Calculated properties

Within r2SCAN+rVV10, a free-standing rutile (P42/mnm) GeO<sub>2</sub>(101) slab with 6 cation layers (at -2% biaxial strain, bare) (remark: not checked against measurements) is found to have an avg. cation Bader charge, cation layer no. 1 from surface, avg. of both faces of 2.48 e, an avg. cation Bader charge, cation layer no. 2 from surface, avg. of both faces of 2.60 e and an avg. cation Bader charge, cation layer no. 3 from surface, avg. of both faces of 2.61 e.